{"formula": "VS2", "case": "two-dimensional (2D) nanosheet, in-plane uniaxial ε = +0.75%, ⊥ shortest lattice translation", "xc": "PBEsol", "frequency of the lowest Γ-point optical mode (negative values denote imaginary frequencies) [cm^-1]": 248.8}
{"formula": "CuNbO2S", "sg": "Cc, monoclinic", "xc": "PBEsol", "E_f [eV per atom]": -1.5}